First-principles data

When wurtzite GaN with Sr on 12.5% of the cation sites and Hf on 12.5% of the cation sites (stress-free, one quasi-random Ga36Sr6Hf6N48 cell) is calculated with HSE06 on r2SCAN+rVV10 geometries (remark: this method missed its lab check), the calculated energy gap (counting any defect levels) is 1.97 eV.